Calculated properties

Q: What does r2SCAN give for hexagonal hafnium(III) nitride (HfN) (#189) (-3% biaxial strain in the (0001) plane)?
A: The unit-cell edge length a is 5.217 Å, the length of lattice vector c is 3.071 Å, the mass density is 13.25 g/cc, the average nearest-neighbor distance is 2.169 Å, the distance from hafnium to the closest atom in its first coordination shell is 2.154 Å and the d_max from Hf to its first coordination shell is 2.198 Å.
As measured, unstrained HfN (cubic, Fm-3m) has a density of 13.9 g/cm³.